* tetragonal rutile SnO₂, Mn substituting for Sn (Mn_Sn), charge +1, spin 2, about C2v symmetry, nucleus: Sn with 6 O at 2.02 to 2.25 Å, 3.94 Å from the atom with the most spin, mean of 2 alike: r2SCAN on HSE06 geometries (remark: the isotropic part lacks core polarization) isotropic ¹¹⁹Sn hyperfine coupling a 23.8 MHz, axial ¹¹⁹Sn hyperfine coupling b (A∥ = a + 2b) 0.86 MHz